HSE06 hybrid DFT run on ordered In0.2Ga0.8P0.5Sb0.5 in Cm, neutral missing Sb atom (site 1 of 5), 40-atom supercell finished: calculated HOMO-LUMO gap = 0.000 eV